Simulation summary

With DFT-r2SCAN, we obtain for wurtzite-structure AlN containing 8.33 at.% zinc and 8.33 at.% germanium relative to total cations (fully relaxed, one Al40Zn4Ge4N48 SQS, uniform switching through the layered hexagonal (P6_3/mmc) structure) (remark: not checked against measurements) an energy barrier for polarization reversal of 279.3 meV per formula unit, a total energy change on polarization reversal with the dopant configuration frozen of 1.8 meV per formula unit and a spontaneous polarisation along c, taken as half the switched charge of 135.1 μC cm⁻².
With DFT-r2SCAN, we obtain for wurtzite-structure AlN containing 8.33 at.% boron and 8.33 at.% lanthanum relative to total cations (unstressed, one Al40B4La4N48 SQS, +P to −P along the lowest unconstrained path located, 48 f.u. switched) (remark: not checked against measurements) an energy barrier for polarization reversal of 53.5 meV per formula unit.
Calculations on polar orthorhombic (Pca21) Hf0.5Zr0.5O2 with La on 3.12% of the cation sites and P on 3.12% of the cation sites (stress-free, single Hf15Zr15LaPO64 special quasirandom structure, collective polarization reversal through the Pbcm intermediate with oxygen crossing the cation planes) with DFT-PBEsol (remark: not checked against measurements) yield an energy barrier for polarization reversal of 153.3 meV per formula unit, a total energy change on polarization reversal with the dopant configuration frozen of 9.5 meV per formula unit and a spontaneous polarisation along c, taken as half the switched charge of 72.8 μC cm⁻².
Calculations on wurtzite Al0.67Sc0.33N with Zn on 8.33% of the cation sites and Ti on 8.33% of the cation sites (stress-free, one quasi-random Al24Sc16Ti4Zn4N48 cell, uniform polarization reversal through the layered hexagonal structure) with DFT (LDA) (remark: not checked against measurements) yield an energy barrier for polarization reversal of 13.5 meV per formula unit, a total energy change on polarization reversal with the dopant configuration frozen of 8.9 meV per formula unit and a spontaneous polarisation along c, taken as half the switched charge of 88.3 μC cm⁻².
With HSE06 on r²SCAN+rVV10 geometries, we obtain for Hf0.5Zr0.5O2, polar orthorhombic Pca21 structure, O sublattice 1.56% vacant with no charge compensation ((111) thin film, in-plane biaxial strain 0%, one Hf16Zr16O63 quasirandom supercell, homogeneous ferroelectric switching along the polar/spacer layer-exchange path) (remark: not checked against measurements) an energy barrier for polarization reversal of 58.2 meV per formula unit.
With DFT-r2SCAN, we obtain for polar orthorhombic (Pca2_1) Hf0.5Zr0.5O2, La on 6.25% of cation sites, Ce on 3.12% of cation sites, compensating O vacancies on 1.56% of O sites (unstressed, one Zr15Hf14La2CeO63 SQS, +P to −P along the lowest unconstrained path located, 32 f.u. switched) (remark: not checked against measurements) an energy barrier for polarization reversal of 36.8 meV per formula unit.
Calculations on polar Pca2₁ ZrO2 containing Nd on 6.25% of cation sites together with compensating O-site vacancies on 1.56% of O sites ((111) film under 0% biaxial strain, one quasirandom Zr30Nd2O63 supercell, lowest of the unconstrained polarization-reversal paths found, 32 f.u. reversed) with DFT-PBEsol (remark: not checked against measurements) yield an energy barrier for polarization reversal of 25.6 meV per formula unit.
Calculations on polar orthorhombic (Pca21) Hf0.5Zr0.5O2 with Mg on 6.25% of the cation sites and Nb on 12.5% of the cation sites (stress-free, one quasi-random Hf13Zr13Nb4Mg2O64 cell, lowest unconstrained path found for polarization reversal in 32 formula units) with DFT (LDA) (remark: not checked against measurements) yield an energy barrier for polarization reversal of 41.8 meV per formula unit.
With DFT-PBEsol, we obtain for polar orthorhombic (Pca21) HfO2 with Al on 3.12% of the cation sites and V on 3.12% of the cation sites (cell relaxed to zero stress, single Hf30AlVO64 SQS, all units switched together via the tetragonal structure) (remark: not checked against measurements; the tetragonal structure is distorted) an energy barrier for polarization reversal of 47.8 meV per formula unit, a total energy change on polarization reversal with the dopant configuration frozen of 2.0 meV per formula unit and a spontaneous polarisation along c, taken as half the switched charge of 48.9 μC cm⁻².
With DFT (LDA), we obtain for wurtzite AlN with Be on 8.33% of the cation sites and Si on 8.33% of the cation sites (stress-free, one quasi-random Al40Be4Si4N48 cell, uniform polarization reversal through the layered hexagonal structure) (remark: not checked against measurements) an energy barrier for polarization reversal of 204.7 meV per formula unit, a total energy change on polarization reversal with the dopant configuration frozen of -2.0 meV per formula unit and a spontaneous polarisation along c, taken as half the switched charge of 138.9 μC cm⁻².
With r²SCAN+rVV10, we obtain for In-doped wurtzite Zn0.67Mg0.33O with In on 4.17% of cation sites and charge-compensating vacancies on 2.08% of cation sites (unstressed, one Zn29Mg16In2O48 SQS, +P to −P along the lowest unconstrained path located, 48 f.u. switched) (remark: not checked against measurements) an energy barrier for polarization reversal of 24.8 meV per formula unit.
With DFT-r2SCAN, we obtain for polar Pca2₁ ZrO2 containing Sc on 12.5% of cation sites together with compensating O-site vacancies on 3.12% of O sites ((111) film, 0% biaxial strain, Zr28Sc4O62 SQS cell, homogeneous polarization switching via the tetragonal phase) (remark: not checked against measurements; the polar phase is strongly distorted) an energy barrier for polarization reversal of 12.3 meV per formula unit, a total energy change on polarization reversal with the dopant configuration frozen of 5.7 meV per formula unit and a spontaneous polarisation along c, taken as half the switched charge of 39.0 μC cm⁻².
Calculations on cation-substituted wurtzite AlN with 12.5 Mg and 12.5 Zr atoms per 100 cation sites and the dopants filling whole columns normal to the basal plane (Al36Mg6Zr6N48 cell at zero stress, most favorable ferroelectric switching path found without constraints in 48 formula units) with DFT-r2SCAN (remark: not checked against measurements) yield an energy barrier for polarization reversal of 70.1 meV per formula unit.
With HSE06 on r²SCAN+rVV10 geometries, we obtain for polar orthorhombic (Pca21) Hf0.5Zr0.5O2 with Ba on 6.25% of the cation sites and compensating vacancies on 3.12% of the O sites ((001) film at +2% biaxial strain, one quasi-random Hf15Zr15Ba2O62 cell, uniform polarization reversal with oxygen crossing the cation planes, through Pbcm) (remark: not checked against measurements) an energy barrier for polarization reversal of 160.9 meV per formula unit.
With DFT (LDA), we obtain for Pca2₁ Hf0.5Zr0.5O2 with 6.25% La on cation sites and 3.12% Cl on anion sites (stress-free, single Hf15Zr15La2O62Cl2 special quasirandom structure, collective polarization reversal through the Pbcm intermediate with oxygen crossing the cation planes) (remark: not checked against measurements) an energy barrier for polarization reversal of 106.4 meV per formula unit, a total energy change on polarization reversal with the dopant configuration frozen of 11.5 meV per formula unit and a spontaneous polarisation along c, taken as half the switched charge of 59.3 μC cm⁻².
Calculations on polar orthorhombic (Pca21) Hf0.5Zr0.5O2 with Sr on 6.25% of the cation sites and Nb on 12.5% of the cation sites (unstressed, one Hf13Zr13Nb4Sr2O64 SQS, +P to −P along the lowest unconstrained path located, 32 f.u. switched) with DFT-PBEsol (remark: not checked against measurements; its saddle is one of uniform reversal) yield an energy barrier for polarization reversal of 26.4 meV per formula unit.